First-principles data

| compound | space group | method | remark | bulk modulus [GPa] |
|---|---|---|---|---|
| manganese vanadium oxide Mn2VO4 | C2/m | r²SCAN | not the ground state | 155 |
| rubidium aluminum selenide RbAlSe2 | I4/mcm | GGA-PBEsol | - | 25 |